crystal; symmetry; theory; Bader volume averaged over Mg sites [Å^3]; Bader volume averaged over Ir sites [Å^3]
MgIr; C2/m; DFT (r2SCAN); 5.3; 25.4